Simulation summary

We ran HSE06 hybrid DFT on Ba2GaHP4O14 (space group P-1) and found that its electronic permittivity is 2.72, its refractive index is 1.65, its birefringence is 0.040, its reflectance below the gap is 0.060 and its electronic polarisability is 24.2 Å³ per formula unit.
When Sr₂CaAlO₄F (space group Fmmm) is calculated with HSE06 hybrid DFT, the electronic permittivity is 3.10, the refractive index is 1.76, the birefringence is 0.008, the reflectance below the gap is 0.076 and the electronic polarisability is 11.9 Å³ per formula unit.